DFT results

Cu3NbO4 [Cmmm] by DD-r2SCANH with spin-orbit coupling -> excess of the least direct gap over the band gap by DD-r2SCANH 0.51 eV
LN-type TiZnO₃ by DD-r2SCANH with spin-orbit coupling -> excess of the least direct gap over the band gap by DD-r2SCANH 0.07 eV
2H epsilon-GaSe by DD-r2SCANH with spin-orbit coupling -> excess of the least direct gap over the band gap by DD-r2SCANH 0.00 eV
SnGaLiS₄ [I-4] by DD-r2SCANH with spin-orbit coupling -> excess of the least direct gap over the band gap by DD-r2SCANH 0.00 eV
BeAg₂GeTe₄ [I-4] by DD-r2SCANH with spin-orbit coupling -> excess of the least direct gap over the band gap by DD-r2SCANH 0.19 eV
LiBO₂ [I-42d] by DD-r2SCANH -> excess of the least direct gap over the band gap by DD-r2SCANH 0.03 eV
UK₂O₄ [I4/mmm] by DD-r2SCANH with spin-orbit coupling -> excess of the least direct gap over the band gap by DD-r2SCANH 0.47 eV
ZrCs₂I₆ [Fm-3m] by DD-r2SCANH with spin-orbit coupling -> excess of the least direct gap over the band gap by DD-r2SCANH 0.00 eV
CaHBr [P4/nmm] by DD-r2SCANH with spin-orbit coupling -> excess of the least direct gap over the band gap by DD-r2SCANH 0.00 eV
Cd₃LaTlSe₅ [P3m1] by DD-r2SCANH with spin-orbit coupling -> excess of the least direct gap over the band gap by DD-r2SCANH 0.06 eV
LuScB₂O₆ [P2/c] by DD-r2SCANH with spin-orbit coupling -> excess of the least direct gap over the band gap by DD-r2SCANH 0.00 eV
LiI·H₂O [Pmma] by DD-r2SCANH with spin-orbit coupling -> excess of the least direct gap over the band gap by DD-r2SCANH 0.08 eV
CaMgGe [Pnma] by DD-r2SCANH with spin-orbit coupling -> excess of the least direct gap over the band gap by DD-r2SCANH 0.09 eV
Tl₃BH₄Cl₂ [P3m1] by DD-r2SCANH with spin-orbit coupling -> excess of the least direct gap over the band gap by DD-r2SCANH 0.02 eV
Ag2HgBr4 [I-4] by DD-r2SCANH with spin-orbit coupling -> excess of the least direct gap over the band gap by DD-r2SCANH 0.00 eV
CsSb₂F₇ [C2] by DD-r2SCANH with spin-orbit coupling -> excess of the least direct gap over the band gap by DD-r2SCANH 0.36 eV